rev-vdW-DF2 predicts that the reaction 3/4 RhSi(s) + SiHCl3(g) → 1/4 Rh3Si4(s) + 3/4 SiCl4(g) + 1/2 H2(g) (remark: not checked against measurements) has a reaction energy from total electronic energies of -0.01 eV, a free energy of reaction, ΔG$_{r}$, at 200 °C and a partial pressure of 1 bar for each gas of -0.08 eV, a free energy of reaction, ΔG$_{r}$, at 300 °C and a partial pressure of 1 bar for each gas of -0.09 eV and a free energy of reaction, ΔG$_{r}$, at 400 °C and a partial pressure of 1 bar for each gas of -0.10 eV.
r2SCAN predicts that S$_\text{i}$ in nickel monosilicide (NiSi) (Pnma, #62) (most stable site, S takes a site of Ni and pushes that atom out, S next to 2 Ni and 4 Si, host Ni displaced off the lattice sites) has a lowest of the three local vibrational mode energies of S (host atoms fixed) of 25 meV, a second-lowest of the three local vibrational mode energies of S (host atoms fixed) of 42 meV and a highest vibrational mode energy ħω of S (host atoms fixed) of 44 meV.
HSE06 on r2SCAN geometries predicts that a Ga atom (bonded to 4 O; to 5 O without the defect; 2.29 Å from the defect) at an O vacancy holding one H (charge +1; as H on metal; the missing O was bonded to 1 In, 1 Ga and 1 Zn; nearest metals In at 1.9 Å, Ga at 2.3 Å, Zn at 2.4 Å, In at 2.8 Å and In at 3.4 Å) in non-crystalline InGaZnO$_{4}$ (remark: such values missed their lab check; a learned potential made the glass) has a ⁷¹Ga quadrupolar coupling constant C_Q of 28.6 MHz.
LAK gives Ni3Sn (Pmmn) (r2SCAN structure, axes a < c < b) an average Fermi velocity of 4.24 ×10⁵ m/s.
r2SCAN predicts that Li$_\text{Hf}$ in baddeleyite-type hafnium dioxide (total magnetic moment 0 μB for q = -1 and 1 μB for q = -2, metastable configuration at q = -2) (remark: one charge is never the lowest (negative U); from an extrapolated curve; such values missed their lab check) has a relaxation energy in charge state -1, from the equilibrium geometry of charge state -2 of 2.18 eV.
optB88-vdW//rev-vdW-DF2 predicts that the decomposition step of surface-bound cyclic C(CHCH$_{2}$)CHCHCHCHCH to cyclic C(CHCH)CHCHCHCHCH plus adsorbed H on Ru(0001) (remark: not checked against measurements) has a reaction energy E$_{rxn}$, non-interacting separate adsorbates of -0.16 eV.
PBE0-D3(BJ) gives the gas-phase reaction Nb(NtBu)(NEt2)3 + NH3 → Nb(NtBu)(NH2)(NEt2)2 + HNEt2 (remark: not checked against measurements) a ΔrH(298 K) of 8.5 kJ/mol and an entropy of reaction at 298 K and 1 bar of 45 J/(mol K).
r2SCAN with semicore states gives a Ga atom (bonded to 4 O at 1.84 to 1.94 Å) in amorphous 1:3:2 indium-gallium-zinc oxide (non-defective cell, melt-quench realization 1) (remark: such values missed their lab check; a learned potential made the glass) a ⁷¹Ga quadrupolar coupling constant C_Q of 18.1 MHz.
r2SCAN+rVV10 gives a C atom (in C6H18N3Ti; bonded to 3 H and N; one of 6 alike) of the adsorbed product of the step O-H* + Ti(NMe2)4 → O-Ti(NMe2)3* + HNMe2 on amorphous Ta2O5 with 4.7 OH per nm² (coverage 0.79 per nm²) (remark: one small patch, and a learned potential made the glass; the surface is metastable, as it has a lower form; the product may have lower forms) a shortest C–H bond length of 1.09 Å, a longest C–H bond length of 1.10 Å, an internuclear distance of the carbon-nitrogen bond of 1.45 Å and a perpendicular height above the outermost heavy atom of the adsorbate-free substrate of 1.7 Å.
RPBE on rescaled r2SCAN geometries predicts that a freestanding 1.07 nm (111) film of nickel monoaluminide (NiAl) (Pm$\bar{3}$m, #221) (thickness 13 atomic layers, two Al-terminated surfaces, plus an ordered top-side O adlayer, areal density 7.1 at./nm², T = 300 K, I ∥ [1$\bar{2}$1]) (remark: not checked against measurements) has a width-normalised Sharvin conductance G$_{Sh}$/W of 6.78 G₀/nm, a conductance per unit cross-section in the ballistic limit of 0.480 ×10¹⁵ S/m², a ballistic conductance per unit area relative to bulk of 0.473, a fraction of bulk conductivity at the same constant scattering time of 0.389 and a ballistic conductance relative to the clean film along the same crystal direction of 0.685.
a collision-limit estimate on CCSD(T)//PBE0-D3(BJ) gives the gas-phase reaction BH2(OSiMe3) → BH2 + OSiMe3 (remark: not checked against measurements) a log10 of an upper bound on the high-pressure rate constant in s⁻¹ at 200 °C of -51.8, a log10 of an upper bound on the high-pressure rate constant in s⁻¹ at 300 °C of -39.5 and a log10 of an upper bound on the high-pressure rate constant in s⁻¹ at 400 °C of -30.8.
r2SCAN predicts that an In atom (neighbours O at 2.07, 2.12, 2.12, 2.16 and 2.20 Å; nearest metal Zn at 3.04 Å; 4.13 Å from the defect) at interstitial H (charge 0; as H on metal; nearest metals Zn at 1.7 Å, In at 2.1 Å, Zn at 2.6 Å, In at 2.8 Å and In at 3.0 Å) in amorphous In-Ga-Zn oxide (In:Ga:Zn = 2:1:1) (remark: a learned potential made the glass; the structure isn't a minimum in HSE06; this method's Ga and In couplings were 30 to 70% too small in two measured radicals; the isotropic part lacks core polarization; this form is never the stable one in HSE06) has a Fermi contact term for ¹¹⁵In of -54.0 MHz, a smallest-magnitude principal value of the ¹¹⁵In hyperfine tensor of -53.0 MHz, a ¹¹⁵In hyperfine coupling tensor principal component (intermediate in magnitude) of -54.1 MHz and a ¹¹⁵In HFCC (largest-magnitude principal component) of -54.9 MHz.
PBE0-D3(BJ)//ωB97X-D3(BJ) predicts that H + IrH(CO)$_{4}$ → H$_{2}$ + Ir(CO)$_{4}$ (abstraction, gas phase) (remark: the same calculation in ωB97M-V missed its lab check on activation energies; strong spin-orbit coupling is left out) has a ΔH‡(298 K) relative to separated reactants on the doublet surface of -4.3 kJ/mol.
ωB97M-V//ωB97X-D3(BJ) gives the gas-phase dissociative electron attachment e⁻ + Al(NMe2)2 → Al(NMe2) + NMe2⁻ (remark: not checked against measurements) a thermochemical threshold at 0 K of 1.33 eV.
RPBE//rev-vdW-DF2 predicts that OH overlayer on Al$_{3}$Sc(111) with both Al and Sc exposed (slab cell with a surface area of 1.16 nm²) (remark: not checked against measurements; the surface itself rearranges) has an adsorbate formation energy averaged over the layer, 14.6 nm⁻², with chemical potentials set by H$_{2}$O(g) and H$_{2}$(g) of -0.80 eV.
HSE06-D3(BJ)//r2SCAN+rVV10 predicts that the reaction H* + H* → H2(g) (recombinative desorption) at neighbouring atoms of two dimers in one row (Ge-H and Ge-H) on otherwise clean Ge(001)-2×1 with one P atom at the other end of the first atom's dimer (in-plane supercell area 2.56 nm²) (remark: r2SCAN+rVV10 missed its lab check on barriers) has a barrier height of 1.71 eV and a reverse activation barrier measured from the adsorbed final state of 0.35 eV.
r2SCAN+rVV10 predicts that a supported Ir_6 cluster on bare MgO(100) (most stable cluster geometry obtained, surface reaction not included) (remark: this method missed its lab check; the program warned about an electronic state) has a binding energy per atom relative to isolated adatoms (positive = bound) of 2.74 eV, an excess energy per atom relative to the bulk metal of 2.76 eV, a per-atom atomisation energy of the adsorbed cluster into gas-phase atoms, leaving the clean slab of 4.82 eV, a ΔE of fission into supported clusters of size 4 and 2 of 4.89 eV and a ΔE of fission into supported clusters of size 3 and 3 of 4.61 eV.
rev-vdW-DF2//r2SCAN+rVV10 predicts that the reaction SiH3Cl(g) → SiH3* + Cl* (dissociative adsorption) at two neighbouring top atoms (bare C and bare C) on 4H-SiC(000$\bar{1}$), otherwise H-terminated (in-plane supercell area 0.98 nm²) (remark: not checked against measurements) has an E$_{rxn}$ (product vs. separated reactants) of -2.95 eV.
rev-vdW-DF2 gives Al(CH$_{3}$)ClF(ads) on IrAl(110) with Al/Ir termination an intramolecular Al–Cl bond length of the adsorbed species of 2.33 Å and an intramolecular Al–F bond length of the adsorbed species of 1.83 Å.
PBEsol predicts that AlN (wurtzite), Zn content 33.3% and V content 16.7% of cation sites (fully relaxed, one Al$_{24}$Zn$_{16}$V$_{8}$N$_{48}$ SQS, uniform switching through the layered hexagonal (P6_3/mmc) structure) (remark: the same calculation in r2SCAN+rVV10 missed its lab check; real films switch at far lower fields) has a forward-switching intrinsic E$_{c}$, from the steepest gradient of the energy–polarization path of 16.6 MV/cm and a theoretical intrinsic coercivity from the steepest slope of the polarization-reversal path, backward of 17.0 MV/cm.
HSE06 on r2SCAN+rVV10 geometries gives layered hexagonal Al$_{0.67}$Sc$_{0.33}$N (layers constrained to be planar) doped with 6.25% Be on the cation sublattice and charge-compensated by 2.08% vacancies on the N sublattice (fully relaxed, single Al$_{29}$Sc$_{16}$Be$_{3}$N$_{47}$ SQS) (remark: not checked against measurements) a total energy difference with respect to the wurtzite phase of 92.2 meV per formula unit.
a collision-limit estimate on ωB97M-V//PBE0-D3(BJ) gives the gas-phase reaction Ru(CO)4(PF3) → Ru(CO)4 + PF3 (remark: not checked against measurements) a log10 of an upper bound on the high-pressure rate constant in s⁻¹ at 200 °C of 2.7, a log10 of an upper bound on the high-pressure rate constant in s⁻¹ at 300 °C of 5.5 and a log10 of an upper bound on the high-pressure rate constant in s⁻¹ at 400 °C of 7.5.
RPBE//rev-vdW-DF2 gives the reaction CH3CH2C(O)CCHCHC* → CH3CH2CO* + CCHCHC* on Co(0001) (remark: not checked against measurements) a reaction energy E$_{rxn}$, non-interacting separate adsorbates of 0.10 eV.
transition-state theory on HSE06-D3(BJ)//r2SCAN+rVV10 predicts that the etch step (*Si)2(*SiI)SiI + I2(g) → (*Si)2SiI2 + *SiI2 (I2 breaking the Si-Si dimer bond) on Si(100)-(2×1), with one I on each dimer atom (1.18 nm² cell) (remark: r2SCAN+rVV10 missed its lab check on barriers; a lower path may exist; includes the strain of a crowded layer) has a log10 of the rate of passing over the activation barrier in s⁻¹ per available site, gas reactant at 1 Torr, 25 °C of -40.5, a log10 of the rate of passing over the activation barrier in s⁻¹ per available site, gas reactant at 1 Torr, 250 °C of -22.3, a log10 of the rate of passing over the activation barrier in s⁻¹ per available site, gas reactant at 1 Torr, 600 °C of -12.4, a log10(k/s⁻¹) from the adsorbed state at 25 °C of -36.7, a log10(k/s⁻¹) from the adsorbed state at 250 °C of -15.5 and a log10(k/s⁻¹) from the adsorbed state at 600 °C of -4.3.
r2SCAN+SOC + Boltzmann transport with a constant mean free path gives Tl$_{2}$PdSe$_{2}$ (Pbam, #55) (relaxed using the r2SCAN functional, c the shortest axis and b the longest) (remark: the same calculation in r2SCAN missed its lab check; without dispersion, so weakly bound layers or chains may lie too far apart; its Fermi surface is small, so slight doping could change this greatly; it has a gap, or nearly one, in some functional, so may be no metal; so anisotropic that a polycrystal's value can lie far from the mean) a 295 K Hall concentration (unsigned, from the mean Hall coefficient) of 0.0228 ×10²² cm⁻³ and a Hall mobility per nm of mean free path at 295 K of 7.62 cm²/Vs.
PBEsol predicts that Sr-site-substituted SrTiO$_{3}$ in the perovskite structure (3 Ba per 4 f.u.) (lowest arrangement found, (110) film clamped to the lattice of SrRuO3, space group Pmm2) (remark: not checked against measurements; for one orientation of the dopants) has a lowest zone-center optical phonon frequency of the 20-atom cell without LO-TO splitting of 99 cm^-1 and a frequency of the highest zone-center optical mode (20 atoms per cell, no LO/TO splitting) of 800 cm^-1.
PBEsol predicts that wz-GaN with a cation-site B concentration of 12.5% (fully relaxed, single Ga$_{42}$B$_{6}$N$_{48}$ SQS) (remark: the same calculation in HSE06 missed its lab check) has a computed electronic band gap (counting any defect levels) of 2.21 eV.
r2SCAN gives a freestanding 1.1 nm (100) film of molybdenum (Mo) (Im$\bar{3}$m, #229) (slab of 7 atomic layers, ordered N adlayer (10.1 atoms/nm²) on the top surface, 300 K, transport along [011]) (remark: not checked against measurements; magnetic here, unlike the bulk, perhaps spuriously; another spin state competes) a Sharvin conductance per width G$_{Sh}$/W at a Fermi-level offset of -0.2 eV of 11.1 G₀/nm, a Sharvin conductance per width G$_{Sh}$/W at a Fermi-level offset of -0.1 eV of 11.3 G₀/nm, a Sharvin conductance per width G$_{Sh}$/W at a Fermi-level offset of +0.1 eV of 11.7 G₀/nm and a Sharvin conductance per width G$_{Sh}$/W at a Fermi-level offset of +0.2 eV of 11.1 G₀/nm.
transition-state theory on r2SCAN+rVV10 (no better than guessing on published processes) gives the initial uptake of tetrakis(tert-butoxo)hafnium after the inhibitor (dimethylamino)trimethylsilane (100 Pa; a full layer wherever it stays) on clean Cu(111) surface versus an a-SiO$_{2}$ surface with 4.1 OH groups per nm² (precursor partial pressure 10 Pa) (remark: this method missed its lab check on sticking probabilities; first steps on ideal surfaces, not a film's selectivity; one patch of a glass that a learned potential made; the slab has a lower form; this approach missed its lab check on selectivity; uptake on SiO2 is rough) a log10 of the uptake rate ratio of Cu(111) to SiO$_{2}$ at 150 °C of 29.2 and a log10 of the uptake rate ratio of Cu(111) to SiO$_{2}$ at 250 °C of 24.9.
scalar-relativistic r2SCAN gives an isolated system of one neutral selenium atom and one neutral platinum atom (lowest-energy state found, separate α and β spatial orbitals) a N↑ − N↓ at 1.5 Å separation of 2, a N↑ − N↓ at 1.6 Å separation of 2, a N↑ − N↓ at 1.8 Å separation of 2 and a N↑ − N↓ at 2 Å separation of 2.
PBE0-D3(BJ)//ωB97X-D3(BJ) gives the fragmentation of an isolated WF$_{4}$(OH) molecule into WF$_{4}$⁻ and OH upon electron attachment (remark: not checked against measurements) a thermochemical threshold at 0 K of 2.05 eV.
r2SCAN+rVV10 predicts that the reaction O-H* + HfCpCl3 → O-HfCl3* + CpH (HfCpCl3 = trichloro(cyclopentadienyl)hafnium) on amorphous WO$_{3}$ with 4.1 × 10¹⁴ OH/cm² (model of W native oxide) (in-plane cell area 1.46 nm²) (remark: one patch of a glass that a learned potential made) has a d$_{TS}$(H–C) of the bond formed in the reaction of 1.37 Å, a d$_{TS}$(Hf–O) of the bond formed in the reaction of 2.16 Å, a d$_{TS}$(O–H) of the bond cleaved in the reaction of 1.26 Å and a lower bound on the saddle-point imaginary frequency of 1091 cm^-1.